Simulation summary

[rev-vdW-DF2] 4-atom magnesium cluster supported on hydroxylated α-Al2O3(0001) bearing 15.3 bridging OH per square nanometre, putative global minimum, unreacted with the surface (remark: the same calculation in r2SCAN+rVV10 missed its lab check; may include a change of the surface itself): cluster binding energy per atom vs. separated adatoms on the surface (positive = bound) = 0.24 eV, reaction energy for cluster(N) → cluster(N−1) + isolated adatom, all adsorbed = 0.46 eV, ΔE per atom relative to bulk metal = 0.72 eV, binding energy per atom relative to free atoms (positive = bound) = 0.65 eV, E_2 + E_2 − E_N (adsorbed clusters, N the total number of atoms) = 1.16 eV
[DFT-PBEsol] a-InGaZnO4 (6.9 OH/nm²), band of the C-C stretch of CH3 bonded to C (mixed with the skeletal bend at SiH2 bonded to N and O; bend of OH bonded to Ga and In; the 4th highest in wavenumber of 4 such; one mode per cell) at the reacting site before the step O-SiH2(NHtBu)* + H2O → O-SiH2(OH)* + tBuNH2 (earlier: SiH2(NHtBu)2 binds at O-H and loses NHtBu as tBuNH2), 1.2 nm² surface cell (remark: such values missed their lab check in r2SCAN+rVV10; one small patch, and a learned potential made the glass): harmonic normal-mode frequency = 745 cm^-1
[a collision-limit estimate on ωB97M(2)//PBE0-D3(BJ)] gas-phase reaction MgCp(OtBu) → MgCp + OtBu (remark: not checked against measurements): log₁₀ of the upper-bound high-pressure-limit rate coefficient in s⁻¹ at 200 °C = -25.6, log₁₀ of the upper-bound high-pressure-limit rate coefficient in s⁻¹ at 300 °C = -17.9, log₁₀ of the upper-bound high-pressure-limit rate coefficient in s⁻¹ at 400 °C = -12.5
[r2SCAN+rVV10] β-Si3N4(0001) with NH2 and NH coverages of 6.0 and 6.0 nm⁻², etch step (*N)2(*NH)HfF + HCl(g) → (*N)2HfClF···*NH2 (HCl adding across the Hf-N back bond (to *NH); Hf in place of the reacting Si atom; the site also has a dative bond to *NH), cell area 1.50 nm² (remark: not checked against measurements): E(product) − E(separated reactants) = -1.53 eV
[r2SCAN+rVV10] amorphous phase of GeS2, reaction S-S + HBr → S-Br + H-S of one molecule with one S-S bond, at one 2.06 Å bond picked as typical, with the attacked S bonded to 1 S and 1 Ge, and the leaving S to 1 S and 1 Ge at an angle of 94° to the bond, with the molecule beside it, before it reacts (remark: a learned potential made the glass): d(S_attacked–S_leaving) = 2.06 angstrom, distance of the molecule's bromine atom from the attacked sulfur atom = 4.01 angstrom, distance between the attacking molecule's bromine and the transferring hydrogen = 1.44 angstrom, S(leaving)–H(transferred) distance = 4.38 angstrom
[r2SCAN on HSE06 geometries] wurtzite gallium mononitride, H_i–As_N pair, charge 0, spin 1/2, about Cs symmetry, nucleus: N with 4 Ga at 1.93 to 1.95 Å, 4.75 Å from the atom with the most spin, mean of 2 alike (remark: this charge is never the stable one): ¹⁴N nuclear quadrupole coupling constant = -0.38 MHz, ∫(ρ↑ − ρ↓) dV over the atom's Voronoi cell = 0.011 electrons
[r2SCAN-D4//ωB97X-D3(BJ)] the gas-phase dissociative electron attachment e⁻ + ZrCl3(hmds) → ZrCl3⁻ + hmds, hmds: bis(trimethylsilyl)amido (remark: not checked against measurements; a ground state's spin is unsure): 0 K thermochemical threshold energy = 3.15 eV
[RPBE//rev-vdW-DF2] elementary step cyclo[CCCH2CHCHCHCHCH]* → cyclo[CCCH2CCHCHCHCH]* + H* on the Al/Cu-terminated θ-CuAl2(101) surface: barrier height from the adsorbed reactant to the transition state = 1.72 eV
[DFT-r2SCAN] Rh (Fm-3m), cleavage through a sheet of interstitial C in the (111) plane, 4.0 C per nm² or 1 per 4 primitive cells of the plane, neutral cell, cut between atomic planes 2.19 Å apart (remark: not checked against measurements; r2SCAN probably overstates the clean faces' magnetism): change in relaxed cleavage energy per carbon atom (energy of segregation from the crystal to the cleaved surface, negative means embrittlement) = -0.74 eV, relative change in relaxed W_sep vs. the pure crystal = -10.5 %, energy per unit cross-sectional area to cleave into two relaxed surfaces = 4.07 J m⁻²
[optB86b-vdW on r2SCAN geometries] dinickel silicide (Pnma), Sb_i center (remark: not checked against measurements; it pushes an atom of Si off its site): solution energy of Sb relative to bulk Sb = 5.35 eV
[r2SCAN on HSE06 geometries] wurtzite aluminium nitride, Vac_Al–Zr_Al pair, charge -1, spin 1/2, about C1 symmetry, nucleus: N with 4 Al at 1.89 to 1.90 Å, 2.89 Å from the atom with the most spin, the higher in isotropic coupling's size of 2 such (remark: in a test radical the isotropic part was over 25% off the all-electron value): isotropic ¹⁴N hfcc = 5.12 MHz, ¹⁴N anisotropic hyperfine constant b (A∥ = a + 2b) = 2.20 MHz
[DFT-r2SCAN] Cu diffusion along the Σ7 (21-30)[0001] symmetric tilt grain boundary in hcp Ru (remark: this method missed its lab check; may depend on the cell's width): energy barrier for migration along [0001] of the pair formed by Cu on a Ru site and a Ru vacancy = 1.92 eV, Cu interstitial(cy) migration barrier along [4-510] = 3.50 eV